crystal	symmetry	method	result
Ta7Fe9Sb8	F-43m, #216	DFT-r2SCAN	rigidity modulus 91 GPa; elastic modulus 232 GPa
NaSbP2S6	P21, #4	DFT-r2SCAN	atomic volume 23.7 Å^3/atom